r²SCAN with HSE06 band edges run on monoclinic indium antimonate (space group P2₁/c), In vacancy finished: transition level ε(2+/1+) measured from the VBM = 0.64 eV, transition level ε(2+/1+) measured down from the CBM = 2.10 eV, transition level ε(1+/0) measured from the VBM = 1.27 eV, transition level ε(1+/0) measured down from the CBM = 1.47 eV, transition level ε(0/1-) measured from the VBM = 1.43 eV, transition level ε(0/1-) measured down from the CBM = 1.30 eV
r²SCAN with HSE06 band edges run on orthorhombic mercury phosphide (HgP₂) (space group Pna2₁), Hg vacancy (remark: further charges may be stable) finished: transition level ε(0/1-) measured from the VBM = 0.12 eV, transition level ε(0/1-) measured down from the CBM = 1.80 eV, transition level ε(1-/2-) measured from the VBM = 0.24 eV, transition level ε(1-/2-) measured down from the CBM = 1.68 eV
HSE06 hybrid DFT run on rhombohedral calcium hafnium oxide (Ca₂Hf₇O₁₆) (space group R3̄), O vacancy, Wyckoff site 6c, atomic coordinates 0, 0, 0.43 finished: transition level ε(2+/0) measured from the VBM = 4.18 eV, transition level ε(2+/0) measured down from the CBM = 1.80 eV
DD-RSH-CAM run on monoclinic Ti₂Rh₂SbAs (space group Pm), N-on-As substitution, 1a site at (0.25, 0, 0.24) (remark: further charges may be stable) finished: transition level ε(1-/2-) measured from the VBM = 0.68 eV, transition level ε(1-/2-) measured down from the CBM = 0.68 eV, transition level ε(2-/3-) measured from the VBM = 0.75 eV, transition level ε(2-/3-) measured down from the CBM = 0.60 eV, transition level ε(3-/4-) measured from the VBM = 1.14 eV, transition level ε(3-/4-) measured down from the CBM = 0.21 eV
HSE06 hybrid DFT run on orthorhombic AgAlTeSe (space group I2₁2₁2₁), H at an interstitial site finished: transition level ε(1+/1-) measured from the VBM = 1.13 eV, transition level ε(1+/1-) measured down from the CBM = 0.93 eV
r²SCAN with HSE06 band edges run on hexagonal Bi₂Ge₃O₉ (space group P6₃/m), Al-on-Ge substitution finished: transition level ε(0/1-) measured from the VBM = 0.95 eV, transition level ε(0/1-) measured down from the CBM = 3.58 eV
r²SCAN+rVV10 with HSE06 band edges run on cubic ordered Hg₀.₂₅Cd₀.₇₅Te (space group P4̄3m), N-on-Te substitution finished: transition level ε(0/1-) measured from the VBM = 0.04 eV, transition level ε(0/1-) measured down from the CBM = 1.08 eV
HSE06 hybrid DFT run on 4H-SiC (space group P63mc), Nb on C's site, site 2a at 0 0 0.19 finished: transition level ε(2+/1+) measured from the VBM = 1.44 eV, transition level ε(2+/1+) measured down from the CBM = 1.70 eV, transition level ε(1+/0) measured from the VBM = 2.41 eV, transition level ε(1+/0) measured down from the CBM = 0.73 eV, transition level ε(0/1-) measured from the VBM = 2.62 eV, transition level ε(0/1-) measured down from the CBM = 0.53 eV
r²SCAN with HSE06 band edges run on monoclinic NaBS₂O₈ (space group P2/c), Ca-on-Na substitution finished: transition level ε(1+/1-) measured from the VBM = 4.83 eV, transition level ε(1+/1-) measured down from the CBM = 3.41 eV
DD-RSH-CAM run on monoclinic K₃Cd₂SbO₆ (space group C2/m), O vacancy, Wyck. 4i, x/a = 0.27, y/b = 0, z/c = 0.69 (remark: further charges may be stable) finished: transition level ε(2+/1+) measured from the VBM = 3.31 eV, transition level ε(2+/1+) measured down from the CBM = 1.59 eV, transition level ε(1+/0) measured from the VBM = 3.57 eV, transition level ε(1+/0) measured down from the CBM = 1.34 eV
r²SCAN with HSE06 band edges run on tetragonal CZTS (space group I4̄), Cu antisite on the Zn site finished: transition level ε(0/1-) measured from the VBM = 0.17 eV, transition level ε(0/1-) measured down from the CBM = 1.14 eV
r²SCAN+rVV10 with HSE06 band edges run on Zn3TeSe2 (space group Cc), F on Se's site, site 4a at 0.39 0.25 0.63 finished: transition level ε(1+/1-) measured from the VBM = 1.51 eV, transition level ε(1+/1-) measured down from the CBM = 0.76 eV